Simulation summary

When potassium cerium chloride (K3CeCl6) (R-3) is calculated with r2SCAN+U, the magnetisation is 0.034 T.
We ran DFT (r2SCAN) on Na3VOS3 (Cmc21) and found that its elastic constant (C11) is 60.5 GPa, its elastic constant (C12) is 17.7 GPa, its elastic constant (C13) is 19.0 GPa, its elastic constant (C22) is 53.2 GPa, its elastic constant (C23) is 17.0 GPa and its elastic constant (C33) is 51.3 GPa.
We ran DFT (r2SCAN) on Ta3GaN (Cmcm) and found that its resistivity times mean free path along worst axis is 32.9 ×10⁻¹⁶ Ω m².
We ran DFT (r2SCAN) on cesium neptunium fluoride (Cs5Np2F12) (C2/m) and found that its energy of formation is -3.50 eV per atom.